Calculated properties

According to r2SCAN+rVV10, H<sub>2</sub>S/aminated m-HfO<sub>2</sub>(001) (3.8 μ-NH<sub>2</sub> and 3.8 μ-OH per nm²) (coverage 0.95 × 10¹⁴ cm⁻², molecular state) (remark: the surface is metastable, as it has a lower form) has a deformation energy of the surface of 0.12 eV, a deformation energy of the adsorbate of 0.01 eV, an interaction energy of the deformed adsorbate and surface of -0.66 eV, a nonlocal dispersion term of the adsorption energy of -0.20 eV, a zero-point energy change on adsorption of 0.07 eV and a highest harmonic wavenumber of the adsorbate of 2679 cm-1.
At the r2SCAN+rVV10 level, HI/a-SiO<sub>2</sub> with 4.1 surface OH groups per nm² (coverage 0.69 × 10¹⁴ cm⁻², molecular state) (remark: one small patch, and a learned potential made the glass; the surface is metastable, as it has a lower form) shows a deformation energy of the surface of 0.02 eV, a deformation energy of the adsorbate of 0.01 eV, an interaction energy of the deformed adsorbate and surface of -0.46 eV, a nonlocal dispersion term of the adsorption energy of -0.16 eV, a zero-point energy change on adsorption of 0.04 eV and a highest harmonic wavenumber of the adsorbate of 2075 cm-1.
According to r2SCAN+rVV10, BuOH adsorbed on bare β-Mo2N(001) (coverage 0.69 per nm², intact) (remark: the surface is metastable, as it has a lower form) has a deformation energy of the surface of 0.08 eV, a deformation energy of the adsorbate of 0.06 eV, an interaction energy of the deformed adsorbate and surface of -1.54 eV and a nonlocal dispersion term of the adsorption energy of -0.50 eV.
According to r2SCAN+rVV10, SiH(NMe2)3 adsorbed on bare Si(100), with buckled dimers (p(2×2)) (coverage 0.85 × 10¹⁴ cm⁻², molecular state) (remark: at best metastable, as a reacted form is lower in r2SCAN+rVV10) has a deformation energy of the surface of 0.70 eV, a deformation energy of the adsorbate of 1.02 eV, an interaction energy of the deformed adsorbate and surface of -3.85 eV and a nonlocal dispersion term of the adsorption energy of -0.70 eV.